Computed values

| compound | space group | case | method | remark | result |
|---|---|---|---|---|---|
| In6P2As3Sb | P1, triclinic | neutral V_In (site 3 of 6), 24-atom cell, from the pure elements | r2SCAN+SOC | doubtful: it includes the strain energy of another functional's geometry | formation energy E_f 2.7 eV |
| fluorite-type platinum dialuminide | - | Mg_Al, 1 in 16 | optPBE-vdW | - | electronic density of states near the Fermi level (within about 0.4 eV) 0.388 states/eV per atom |
| Ti2GeN | R-3m, rhombohedral | (11-20) surface plane, 7.5 Å film | HSE06 | doubtful: it includes the strain energy of another functional's geometry | surface formation energy 1.8 J m-2 |
| CaCu2Al intermetallic | R3m, rhombohedral | (11-20) surface plane, 4.2 Å film | r²SCAN | - | vacuum work function 3.7 eV |
| TaW3S2Se6 | P-6m2 | As substituting for Se (site 1 of 3), 1 in 18 | rev-vdW-DF2 | - | electronic density of states near the Fermi level (within about 0.4 eV) 0.205 states/eV per atom |
| NaAg3TiTe4 (sodium silver titanium telluride) | P-43m, cubic | Mn_Ag, 1 in 12 | r2SCAN+rVV10 | - | ΔE_sub -0.3 eV |
| YSc2Ni3 intermetallic | - | thin (110)-oriented layer, about 9 Å thick, with Hf for the outermost Sc | r²SCAN | - | electronic density of states near the Fermi level (within about 0.2 eV) 0.765 states/eV per atom |
| SrBeAsH | P4/nmm | neutral O interstitial, 32-atom cell, from the pure elements | r²SCAN | - | formation energy E_f -3.6 eV |
| Cd7HgS7Se | R3m, rhombohedral | neutral V_S (site 1 of 7), 48-atom cell, from the pure elements | PBEsol | - | formation energy E_f 2.7 eV |
| YbNi4P2 | P42/mnm | (001) surface, 3.5 Å film | HSE06 | - | electronic density of states near the Fermi level (within about 0.2 eV) 0.442 states/eV per atom |
| Ti2FeCoSb2 (titanium iron cobalt antimonide) | I-42d, tetragonal | neutral V_Sb, 24-atom cell | PBEsol | - | electronic density of states near the Fermi level (within about 0.4 eV) 0.605 states/eV per atom; DOS spin polarization near EF 8.42 %; net spin magnetisation per cell 1.092 Bohr magnetons; maximum site-projected spin moment 1.267 Bohr magnetons |
| Mg3PdCu intermetallic | Cmcm, orthorhombic | (100) surface plane, 8.9 Å film | MS-PBEl | - | electronic density of states near the Fermi level (within about 0.2 eV) 0.407 states/eV per atom |